DFT results

Task: estimate the PBEsol on r2SCAN geometries result for an extra Ru atom in hydrogenated amorphous silicon carbide (SiC:H) with 42% H (charge -1, Fermi level at mid-gap, mean over cells' lowest sites) (remark: not checked against measurements; the glass is a bond-switching model).
Answer: insertion energy relative to bulk Ru 1.62 eV and solution energy with a gas-phase Ru atom as reference -6.15 eV